* reaction MoCp(CO)2* → MoCp(CO)* + CO* on Mo(321): harmonic transition-state theory on optB88-vdW//rev-vdW-DF2 (remark: the same calculation in rev-vdW-DF2 missed its lab check on barriers; the saddle has no imaginary mode on a rigid slab) log10 of the forward rate constant in s⁻¹ (200 °C) 10.4, log10 of the forward rate constant in s⁻¹ (300 °C) 10.8, log10 of the forward rate constant in s⁻¹ (400 °C) 11.1, log10 of the backward rate constant in s⁻¹ (300 °C, per site at unit coverages) 7.1
* compressively strained SiO2/Si(001) (1.5% biaxial), O atom (bonded to 2 Si at 1.61 to 1.70 Å with an angle of 117°; 3.3 Å from the defect's centre; 0.5 Å into the Si from the interface) at a Si dangling bond (backed by three Si, a model of the Pb1 centre) (charge +1; 1.4 Å into the Si from the interface) in a stack: HSE06 (remark: one small model of the interface) intrinsic-atomic-orbital (IAO) charge of O (ground state) -0.88 e
* Al3Sc (scandium trialuminide) (No. 221), He hopping between interstitial positions, He surrounded by 1 Sc and 2 Al at the rate-determining saddle point for three-dimensional diffusion: r2SCAN vibrational energy ħω of He in the fixed host (lower of two modes across the path) 49 meV, vibrational energy ħω of He in the fixed host (higher of two modes across the path) 124 meV
* bare W(110), full inhibitor layer of trimethylamine (bound by NMe3 → C3H8N* + ½ H2), 1.48 nm² cell, 3.4 molecules per nm²: r2SCAN+rVV10 (remark: its electronic state is in doubt) diameter of the widest opening once the most weakly held molecule is removed 3.3 Å, fraction of the surface covered by the molecules' van der Waals spheres 0.84, diameter of the widest opening 1.6 Å, mean height of the molecules' top atoms above the surface 4.1 Å